## gaseous P(SiH3)2⁻, singlet, anion of: bis(silyl)phosphorus
ωB97X-D3(BJ) results
distance between the central P atom and a coordinating Si atom: 2.172 Å
Si–P–Si angle: 92 °